Computed values

## HCHO* dissociation to CH₂* + O* on CO/Ir(111) with 7.8 CO species/nm², simulation cell of 1.03 nm² in the surface plane
r²SCAN+rVV10//rev-vdW-DF2 results
remark: not checked against measurements; the layer rearranges into a higher form than its reference, and a lower one may exist
reaction energy (each species adsorbed separately): 0.03 eV

## SiIN(CH₃)₂* dissociating to N(CH₃)₂* + SiI* on Si/Ti-terminated C54 TiSi₂(131) in the a < b < c axis convention
optB88-vdW//rev-vdW-DF2 results
remark: not checked against measurements; a bond is so stretched that an adsorbate may be little more than its pieces
reaction energy (each species adsorbed separately): 0.19 eV

## hydroxylated rutile SnO2(110), with 4.7 terminal OH and 4.7 bridging OH per nm², reaction O-Sn(NMe2)3* + O3 → O-Sn(NMe2)2(NMeCH2-OOOH)* (oxidant's insertion; following O-H* + Sn(NMe2)4 → O-Sn(NMe2)3* + HNMe2; the grafted Sn is bonded to one O and one OH of the surface), 1.29 nm² cell
HSE06-D3(BJ)//r²SCAN+rVV10 results
remark: not checked against measurements; sensitive to the slab's thickness; the starting surface has a lower form
reaction energy (from the separated reactants to the product): -2.73 eV

## CH₂NH₂(ads) → CHNH₂(ads) + H(ads) on RuAl(110) with mixed Al/Ru termination
rev-vdW-DF2 results
remark: not checked against measurements
reaction energy (each species adsorbed separately): -0.28 eV

## (101̄0)-oriented AlN surface, otherwise free of adsorbates, reaction GaCl2* + H* → GaCl* + HCl(g) (elimination from an adsorbed fragment; the group's Cl leaves with the other site's H) at two bonded surface atoms (Al-H and N-GaCl2), periodic cell with a 1.23 nm² cross section
RPBE//r²SCAN+rVV10 results
remark: not checked against measurements; the surface rearranged as it relaxed
reaction energy (to the separated products): 0.56 eV

## reaction Al(hfac)I2* → AlI2* + hfac* on Al/Cu-terminated θ-CuAl2(101), hfac: hexafluoroacetylacetonate
optB88-vdW//rev-vdW-DF2 results
remark: this method puts whole depositions too far uphill; the surface itself rearranges
reaction energy (each species adsorbed separately): 0.31 eV

## Ge(111) with a monolayer of H (one on each outermost Ge atom), etch step (*Ge)GeF3 → *GeF + GeF2(g) (GeF2 leaving; once the site has reacted with 2 HF), periodic slab with a lateral area of 1.25 nm²
HSE06-D3(BJ)//r²SCAN+rVV10 with a ωB97M-V cluster correction results
remark: r2SCAN+rVV10 missed its lab check on desorption; may include the relief of strain in an etched pit
reaction energy (to the separated products): 0.83 eV

## reaction SiH2SiH2* → 2 SiH2* on Si-terminated ZrSi2(021) (axes c < a < b)
r²SCAN+rVV10//rev-vdW-DF2 results
remark: not checked against measurements
reaction energy (each species adsorbed separately): 0.21 eV